First-principles data

1. Li2B4O7 [I41cd], at 300 K: DFT-r2SCAN lattice thermal conductivity κ<sub>L</sub> 2.9 W m⁻¹ K⁻¹, isotopically pure lattice thermal conductivity 2.9 W m⁻¹ K⁻¹, polycrystalline lattice thermal conductivity (100 nm grain size) 2.3 W m⁻¹ K⁻¹, lattice component of thermal diffusivity 1.2 mm²/s, isochoric heat capacity Cv 2.45 MJ/(m³ K), anharmonic phonon linewidth as a percentage of phonon frequency (weighted by heat capacity) 3.8
2. MgHg<sub>2</sub>S<sub>3</sub> [Imm2], temperature: 300 K: r2SCAN+rVV10 frequency ω at which the normalized cumulative κ<sub>L</sub> reaches 50% 73 cm^-1, frequency ω at which the normalized cumulative κ<sub>L</sub> reaches 90% 153 cm^-1
3. YInWO6 [P42nm]: DFT-r2SCAN powder d<sub>eff</sub> 3.53 pm/V, maximum SHG coefficient d for parallel pump and harmonic polarizations 4.20 pm/V, nonlinear optical Miller delta δ<sub>M</sub> 0.071 pm/V
4. Mg3MoO6 [R-3]: DFT-r2SCAN rms vibrational amplitude of magnesium along a single axis at T = 298 K 0.080 Å, rms vibrational amplitude of molybdenum along a single axis at T = 298 K 0.065 Å, rms vibrational amplitude of oxygen along a single axis at T = 298 K 0.080 Å
5. CdAl<sub>4</sub>As<sub>4</sub>S [R3m], temperature: 300 K: DFT-r2SCAN lattice thermal conductivity along the a axis 25 W m⁻¹ K⁻¹, κ<sub>L</sub> along b 25 W m⁻¹ K⁻¹, κ<sub>L</sub> along c 8.6 W m⁻¹ K⁻¹
6. PtSiS [Pca2<sub>1</sub>]: HSE06 with spin–orbit coupling σ<sub>a</sub>/τ (undoped, 900 K) 0.00016 ×10¹⁸ per Ω m s, intrinsic b-axis conductivity per unit relaxation time (σ<sub>b</sub>/τ) at T = 900 K 0.00014 ×10¹⁸ per Ω m s, ratio of c-axis electrical conductivity to relaxation time at 900 K without doping 0.00016 ×10¹⁸ per Ω m s
7. Li<sub>4</sub>NH (lithium nitride hydride) [I4<sub>1</sub>/a]: DFT-r2SCAN shortest Li–H distance 1.93 Å, shortest Li–N distance 2.01 Å
8. AgMg<sub>2</sub>InTe<sub>4</sub> [I-42m], hole-type charge carriers: HSE06 with spin–orbit coupling Seebeck coefficient S at T = 900 K and doping concentration 1e+18 cm⁻³ 657 μV/K, Seebeck coefficient S at T = 900 K and doping concentration 1e+19 cm⁻³ 459 μV/K, Seebeck coefficient S at T = 900 K and doping concentration 1e+20 cm⁻³ 266 μV/K, Seebeck coefficient S at T = 900 K and doping concentration 1e+21 cm⁻³ 106 μV/K